Y$_{2}$GeS (R-3m)
functional: DFT-HSE06
lowest optical phonon frequency at Γ (imaginary shown as negative): 130.2 1/cm

CoTe$_{5}$ (P2/m), at 1 GPa
functional: PET-OMat-S (machine-learned potential)
remark: doubtful
lowest optical phonon frequency at Γ (imaginary shown as negative): -48.78 1/cm

CdHg$_{3}$Te$_{4}$ (I-42m)
functional: Stillinger-Weber (force field)
lowest optical phonon frequency at Γ (imaginary shown as negative): 56.39 1/cm

Cu2Sb-type MnAlGe, +2% uniaxial strain along [001]
functional: DFT-HSE06
remark: doubtful
lowest optical phonon frequency at Γ (imaginary shown as negative): 110.4 1/cm

Li$_{3}$POSe$_{3}$ (Cm)
functional: DFT-r2SCAN
lowest optical phonon frequency at Γ (imaginary shown as negative): 67.74 1/cm

MgAu$_{2}$F$_{8}$ (C2/m)
functional: rVV10
lowest optical phonon frequency at Γ (imaginary shown as negative): 20.90 1/cm

TaRhCo (P6$_{3}$/mmc), -1.5% biaxial strain in the (0001) plane
functional: DFT-HSE06
lowest optical phonon frequency at Γ (imaginary shown as negative): 73.40 1/cm

TaAu (P4/nmm)
functional: EAM (force field)
remark: doubtful: it relaxed to a cell whose proportions differ from the given one's by over 8%
lowest optical phonon frequency at Γ (imaginary shown as negative): 44.91 1/cm

AgCu5 (P4/mmm), +0.75% uniaxial strain along [110]
functional: DFT-HSE06
lowest optical phonon frequency at Γ (imaginary shown as negative): 71.22 1/cm

HgZn$_{4}$Se$_{2}$Te$_{3}$ (R3m), +1.2% uniaxial strain along [11-20]
functional: DFT-r2SCAN
lowest optical phonon frequency at Γ (imaginary shown as negative): 18.35 1/cm

Au$_{2}$AgZn (P4/mmm)
functional: PET-MAD-S 1.6 (machine-learned potential)
lowest optical phonon frequency at Γ (imaginary shown as negative): 56.05 1/cm

TiNi$_{5}$ (Cmmm)
functional: EAM (force field)
lowest optical phonon frequency at Γ (imaginary shown as negative): 165.3 1/cm

Y$_{2}$TaNbSi$_{2}$ (P-4m2)
functional: DFT-PBEsol
lowest optical phonon frequency at Γ (imaginary shown as negative): 126.3 1/cm

SrMg$_{3}$SnN$_{4}$ (Cm), +0.75% biaxial strain in the (001) plane
functional: DFT-HSE06
lowest optical phonon frequency at Γ (imaginary shown as negative): 59.66 1/cm

Cu2InAlOSe3 (P1)
functional: MACE-MPA-0+D3(BJ) (machine-learned potential)
lowest optical phonon frequency at Γ (imaginary shown as negative): 41.70 1/cm

Ga3BN2P2 (P3m1), on the lattice of Al3BN2P2
functional: MACE-MPA-0 (machine-learned potential)
lowest optical phonon frequency at Γ (imaginary shown as negative): 58.11 1/cm